Computed values

At the HSE06 level, Co_i in monoclinic As2Se3 shows a distance from the Co atom to its nearest neighbour, Se (charge +2) of 2.57 Å, a distance from the Co atom to its nearest neighbour, Se (charge +1) of 2.52 Å, a distance from the Co atom to its nearest neighbour, Se (charge 0) of 2.32 Å and a distance from the Co atom to its nearest neighbour, Se (charge -2) of 2.36 Å.